compound & space group & case & functional & remark & result \\
\hline
orthorhombic GaAu & Pnma & - & r²SCAN & - & D(E) averaged from about 0.2 eV below to about 0.2 eV above E$_{F}$ 0.223 states/eV per atom \\
rhombohedral Ga$_{2}$CaAs$_{2}$ & R$\bar{3}$m & (11$\bar{2}$0) surface, 8.1 Å thick film & HSE06 & - & calculated band gap E$_{g}$ 0.7 eV \\
monoclinic TaBiS$_{4}$ & Cm & freestanding sheet, 3 layers thick & PBE+D3(BJ) & doubtful: the cells may differ in a second way, such as a distortion that only some of them made, so their differences needn't come from the stated change & work function Φ 6.1 eV \\
Te5Se & C2 & - & r2SCAN+D3(BJ) & - & volume 33 A^3/atom \\
rhombohedral VScNO & R3m & (11$\bar{2}$0) surface, 6.0 Å thick film & GGA-PBEsol & doubtful & D(E) averaged from about 0.2 eV below to about 0.2 eV above E$_{F}$ 0.696 states/eV per atom \\
TiNbCN & R3m & neutral Nb-on-Ti antisite, 28-atom cell & r²SCAN & - & D(E) averaged from about 0.4 eV below to about 0.4 eV above E$_{F}$ 0.329 states/eV per atom \\
monoclinic Ti$_{3}$ZrSi$_{8}$ & Cm & Vac$_{Si}^{0}$ (site 4 of 6), 24 atoms per supercell, pure elements as reference & WC & doubtful: it includes the strain energy of another functional's geometry & formation energy E$_{f}$ 1.7 eV \\
GdFeO3-type ZrBaS$_{3}$ & - & - & GGA-PBE & - & ΔE$_{f}$ -1.9 eV atom⁻¹ \\